DFT results

Calculations on MgMnZn4 (F-43m) with DFT (r2SCAN) yield a mean Mg Bader volume of 6.1 Å3, a mean Mn Bader volume of 16.5 Å3 and a mean Zn Bader volume of 17.1 Å3.

With r2SCAN+U+rVV10, we obtain for Tl3Mn2SnCl9 (P-3m1) a valence-band separation E_v1 − E_v2 within the VBM spin channel of 1.08 eV.

With hybrid DFT (HSE06), we obtain for Sr2NCl (R-3m) a computed direct band gap of 2.92 eV and a computed band gap in the presence of spin-orbit coupling of 2.90 eV.

With DFT (r2SCAN), we obtain for Eu5Si3 (I4/mcm) a g(E_F) of 0.91 per eV per atom.

Calculations on Ni4Pd3Pt2 (C2/m) with DFT (r2SCAN) yield a mean Ni Bader volume of 10.5 Å3, a mean Pd Bader volume of 14.6 Å3 and a mean Pt Bader volume of 17.1 Å3.

Calculations on Ca3Au2Bi (P-3m1) with hybrid DFT (HSE06) yield a computed E_g of 0.00 eV.

With DFT (r2SCAN), we obtain for Mg4Ir2AlSi (P-6m2) a cell volume per atom of 17.1 Å³/atom.

Calculations on HgCdTe2 (Pbcn) with r2SCAN+rVV10 yield a K/G of 2.31, a longitudinal sound velocity of 2.16 km s⁻¹, a speed of sound (transverse waves) of 1.13 km s⁻¹, an average acoustic velocity of 1.27 km s⁻¹, a Debye temperature of 117 K and a κ_ph,min of 0.24 W m-1 K-1.